First-principles data

Bis(cyclopentadienyl)dimethylhafnium adsorbed on a full inhibitor layer of (dimethylamino)trimethylsilane (bound by SiMe3(NMe2) → SiC5H14N* + ½ H2; 1.9 per nm²) on bare Ru(0001) (1.57 nm² cell) was studied in r2SCAN+rVV10, where its closest H···H contact between the adsorbed molecule and the inhibitor layer equals 2.20 Å, its h(Hf) of the precursor above the uppermost heavy atom of the unperturbed layer equals 2.7 Å and its net Bader charge of the adsorbed molecule equals 0.00 e.
Within rev-vdW-DF2//r2SCAN+rVV10, the reaction [C7H5O2]* + Hf(NMe2)4 → NMe2* + [C7H5O2]Hf(NMe2)3* (Hf(NMe2)4 = tetrakis(dimethylamido)hafnium) at a full inhibitor layer of benzoic acid (bound by PhCOOH + OH* → C7H5O2* + H2O; 5.0 per nm²), less one molecule per cell, on amorphous HfO2 with 6.7 OH per nm² (1.19 nm² cell) (remark: not checked against measurements; from a constrained structure, not a true saddle; one patch of a glass that a learned potential made) is found to have a ΔETS (vs. separated reactants) of 3.25 eV and a reaction barrier from the adsorbed state of 3.90 eV.
Within transition-state theory on r2SCAN+rVV10, the reaction C2H5O* → C2H5* + O* at a full inhibitor layer of ethanol (bound by EtOH → C2H5O* + ½ H2; 5.9 per nm²) on bare Mo(110) slab (1.54 nm² supercell) (remark: this method missed its lab check on layers' densities and losses; the reference surface relaxed to a lower form; the top and products are at different molecules of the layer; with estimated vibrations) is found to have a forward Arrhenius activation energy at 250 °C of 0.81 eV, a log10 of the forward pre-exponential factor (in s⁻¹) at 250 °C of 13.5, a log10 of the forward rate constant in s⁻¹ at 250 °C of 5.6 and a log10 of the site-normalised forward rate (s⁻¹) at 250 °C, reverse step neglected of 5.6.
Within optB88-vdW//r2SCAN+rVV10, the reaction Ru(acac)3 → C15H20O6Ru* + H* (by C-H scission; Ru(acac)3 = tris(acetylacetonato)ruthenium) on bare Cu(111) slab (1.48 nm² supercell) (remark: r2SCAN+rVV10 missed its lab check on barriers) is found to have a ΔETS (vs. separated reactants) of 0.17 eV.
Within r2SCAN+rVV10, the reaction C6H17N2Si* → CH2* + C5H15N2Si* at a full inhibitor layer of bis(dimethylamino)dimethylsilane (bound by SiMe2(NMe2)2 → SiC6H17N2* + ½ H2; 0.7 per nm²) on bare Co(0001) slab (1.47 nm² supercell) is found to have a dTS(Si–C) of the bond cleaved in the reaction of 2.24 Å, a lower limit on the imaginary-mode wavenumber at the TS of 127 cm^-1 and a ZPVE contribution to the activation energy of -0.04 eV.
The reaction [C2H3O2]* + Mo(MeCp)(CO)2(NO) → [C2H3O2]Mo(MeCp)(CO)(NO)* + CO (Mo(MeCp)(CO)2(NO) = dicarbonyl(methylcyclopentadienyl)(nitrosyl)molybdenum) at a full inhibitor layer of acetic acid (bound by AcOH + OH* → C2H3O2* + H2O; 3.4 per nm²) on amorphous SiO2 film surface with an areal OH density of 4.1/nm² (1.45 nm² supercell) was studied in rev-vdW-DF2//r2SCAN+rVV10 (remark: not checked against measurements; from a constrained structure, not a true saddle; one patch of a glass that a learned potential made; the slab has a lower form), where its ΔETS (vs. separated reactants) equals 0.96 eV and its reaction barrier from the adsorbed state equals 1.59 eV.
Within transition-state theory on optB88-vdW//r2SCAN+rVV10, the reaction C3H7Cl2Si* + H2 → C3H8Cl2Si + H* at a full inhibitor layer of trichloro(propyl)silane (bound by Si(nPr)Cl3 → SiC3H7Cl2* + Cl*; 1.7 per nm²) on bare TiN(100) surface (1.78 nm² supercell, gas pressure 10 Pa) (remark: r2SCAN+rVV10 missed its lab check on layers' densities and losses; the loss may only thin the layer) is found to have a log10 of the net turnover frequency in s⁻¹ at 150 °C, neglecting competing reactions of -17.2, a log10 of the net turnover frequency in s⁻¹ at 250 °C, neglecting competing reactions of -12.5, a log10 of the net turnover frequency in s⁻¹ at 350 °C, neglecting competing reactions of -9.3 and a log10 of the net turnover frequency in s⁻¹ at 450 °C, neglecting competing reactions of -7.0.
WF6 adsorbed on a full inhibitor layer of bis(dimethylamino)dimethylsilane (bound by SiMe2(NMe2)2 → SiC4H12N* + C2H6N*; 1.3 per nm²), less one molecule per cell, on bare W(110) slab (1.48 nm² supercell) was studied in rev-vdW-DF2//r2SCAN+rVV10 (remark: not checked against measurements), where its energy of molecular adsorption, with negative values meaning bound equals -2.35 eV.